DFT results

PBEsol predicts that a (11-20) film of BaCdOS (about 8 Å thick (on the ordered crystal's own axes), with Sr for the outermost Ba) has an IP of 5.0 eV.

r2SCAN+D3(BJ) predicts that a Bi substitutional on Te (Bi_{Te}) (site 2 of 3) in monoclinic Mg2Cd3Se2Te3 (space group Cm) (1 in 9) (remark: doubtful) has a substitution energy of 2.3 eV.

optPBE-vdW gives monoclinic CdZn4S2Te3(010) (space group Cm) (4.2 Å film) an IP of 5.8 eV.

PBEsol gives tetragonal In4AlAs5 (space group I-4) an elastic tensor component C44 of 37.78 GPa, a Voigt-Reuss-Hill Poisson ratio ν_VRH of 0.290, a Vickers hardness (empirical model) of 4.310 GPa, an isotropic aggregate VP of 4.266 km/s, an isotropic aggregate VS of 2.320 km/s and a Debye temperature ΘD from the average sound velocity of 257.0 K.

r2SCAN gives orthorhombic Co2HfSiGe (space group Cmcm) a density of 9.694 g/cc, an average nearest-neighbor distance of 2.356 angstrom, a unit cell dimension a of 5.293 angstrom, a b lattice parameter of 9.723 angstrom, a c-axis length of 5.286 angstrom and an average distance between Si and its 5 nearest neighbours of 2.239 angstrom.

vdW-DF3-opt2 gives triclinic Y3In3Se2S4 (space group P1) an average volume per atom of 26 Å³ per atom.

BEEF-vdW gives a Cl substitutional on Te (Cl_{Te}) (site 2 of 2) in monoclinic Cu2CdSnSTe3 (space group Cm) (1 in 12) a computed width of the largest electronic gap close to EF of 0.413 eV and a computed HOMO-LUMO gap of 0.000 eV.

Measurements on undoped MgSiP2 (chalcopyrite, I-42d) find a band gap of 2.03 eV. PBEsol gives an Ag substitutional on Mg (Ag_{Mg}) in chalcopyrite MgSiP2 (1 in 10) a computed width of the largest electronic gap close to EF of 0.794 eV and a computed HOMO-LUMO gap of 0.000 eV.

PBEsol predicts that an Ag substitutional on Mn (Ag_{Mn}) in rhombohedral MnZn2WO6 (space group R3) (1 in 4) (remark: not the ground state) has a substitution energy of 2.5 eV.

PBEsol predicts that rhombohedral IrRhNi2Al4(11-20) (space group R-3m) (10.4 Å film) has a DOS within ~0.2 eV of EF of 0.425 states/eV per atom.

PBEsol predicts that a Lu substitutional on Sr (Lu_{Sr}) in scheelite SrWO4 (space group I4_1/a) (10% Lu) (remark: doubtful: differences from other cells or methods may come from unequal k-meshes, smearings or other settings) has a largest local magnetic moment (spin contribution) of 0.067 Bohr magnetons.

HSE06 predicts that LaVOSe2 (space group C2/m) has a largest local magnetic moment (spin contribution) of 1.939 Bohr magnetons.

rVV10 gives a sheet of SnGeSSe3 (space group Cm) (2 layers) (remark: doubtful) an electron affinity (EA) of 5.8 eV.

r2SCAN gives monoclinic W5Mo7(100) (space group C2/m) (6.7 Å film) a WF of 4.9 eV.

MACE-MPA-0 (machine-learned potential) predicts that a Si substitutional on As (Si_{As}) (site 3 of 4) in monoclinic Al4As3Sb (space group Cm) (1 in 12) has a substitution energy of 1.6 eV.

PBEsol predicts that rhombohedral Fr2HCl(11-20) (space group R-3m) (14.2 Å film) has an electron affinity (EA) of 1.0 eV.